Calculated properties

crystal & space group & experiment & theory & remark & formation enthalpy [eV/atom] \\
\hline
Ge$_{5}$Sn$_{2}$Te$_{7}$ & R$\bar{3}$m & - & DFT-PBEsol & - & -0.14 \\
O$_{3}$SSr$_{4}$ & P$\bar{4}$3m & - & DFT (r2SCAN) & - & -2.57 \\
TiV2Co & Immm & - & hybrid DFT (HSE06) & - & -0.06 \\
calcium indium oxide (CaIn$_{2}$O$_{4}$) & R$\bar{3}$m & - & r²SCAN+rVV10 & - & -2.21 \\
Co$_{2}$GeRuSi$_{2}$ & Amm2 & - & PET-OMat-S (machine-learned potential) & - & -0.30 \\
AlPd$_{3}$ & Fm$\bar{3}$m & - & RPA@r²SCAN & - & -0.60 \\
V2Ni3 & Cmcm & - & hybrid DFT (HSE06) & doubtful & -0.18 \\
CdPbSe$_{2}$ & P4/mmm & - & PET-OMat-S (machine-learned potential) & - & -0.47 \\
Ta3PdSi3 & C2/m & - & DFT-PBEsol & - & -0.52 \\
Sc4IrAg2Zn & R-3m & - & BEEF-vdW & - & -0.48 \\
Cl$_{6}$PuTl$_{2}$ & P$\bar{3}$m1 & - & DFT-PBEsol & - & -1.46 \\
ClHSSn & R3m & - & HSE06+D3(BJ) & - & -0.04 \\
CuCN & P6mm & CuCN (phase not stated): formation enthalpy 95 kJ/mol (298 K) & PET-MAD-S 1.6+D3(BJ) (machine-learned potential) & doubtful: it relaxed to a cell whose proportions differ from the given one's by over 8% & 0.33 \\
americium(II) bromide (AmBr$_{2}$) & P2$_{1}$/c & - & DFT (r2SCAN) & - & -2.22 \\
Au$_{4}$CaIn$_{2}$ & I4/mmm & - & PET-MAD-S 1.6 (machine-learned potential) & - & -0.46 \\
Fe4Ir2GaSi & P-4m2 & - & DFT-PBEsol & - & -0.29 \\